Calculations on the interfacial boron interstitial in coincidence-matched CoSi2(111)/Ti(0001) with the CoSi2 slab terminated by Si (1 solute per 0.86 nm², 7:12 surface unit cell match, twist angle 10.9°, Ti strain -2.2% and -2.2%) with r2SCAN meta-GGA (remark: not checked against measurements; an idealized interface, with no sites tried inside the Ti; the partner has distorted; the fracture surfaces are metastable; the host has moments that may be an artifact; the interface was relaxed in a higher electronic state; the conductor would break within itself first) yield a free-surface segregation energy (interstitial, bulk CoSi2 reference, solute on the CoSi2 fracture face, negative = binding) of -1.97 eV.
Calculations on interstitial N at the coincidence interface of Si-terminated CoSi2(111) with N-terminated wurtzite AlN(000-1) (one solute atom per 1.10 nm², matched at 9:13 surface cells, rotated by 13.9°, AlN strained by 0.7% and 0.7%) with r2SCAN meta-GGA (remark: not checked against measurements; an idealized interface, with no sites tried inside the AlN; the conductor would break within itself first) yield a free-surface segregation energy (interstitial, bulk CoSi2 reference, solute on the CoSi2 fracture face, negative = binding) of -1.31 eV.
With r2SCAN meta-GGA, we obtain for the interfacial hydrogen interstitial in coincidence-matched CoSi2(111)/Ru(0001) with the CoSi2 slab terminated by Si (1 solute per 0.86 nm², 7:13 surface unit cell match, twist angle 5.2°, Ru strain 2% and 2%) (remark: not checked against measurements; an idealized interface, with no sites tried inside the Ru; the conductor would break within itself first) a free-surface segregation energy (interstitial, bulk CoSi2 reference, solute on the CoSi2 fracture face, negative = binding) of -1.44 eV.